First-principles data

wurtzite gallium nitride (P63mc), Fe at the Ga position paired with In at the Ga position, charge 0, spin 5/2, about Cs symmetry, nucleus: Ga with 4 N at 1.94 to 1.95 Å, 3.17 Å from the atom with the most spin, mean of 2 alike by DD-PBE0 on HSE06 geometries => quadrupole coupling eQVzz/h of ⁶⁹Ga -2.15 MHz, net spin on the atom (in its Voronoi cell) 0.009 electrons
β-gallium(III) oxide, In at the Ga position paired with Li at the Ga position, charge -1, spin 1/2, on the Ga site with 4 O at a mean 1.84 Å and the Ga site with 6 O at a mean 2.00 Å, about C1 symmetry, nucleus: Ga with 4 O at 1.78 to 1.88 Å, 3.23 Å from the atom with the most spin by r2SCAN on HSE06 geometries (remark: the sign means little, as η is near 1) => quadrupole coupling eQVzz/h of ⁶⁹Ga 22.3 MHz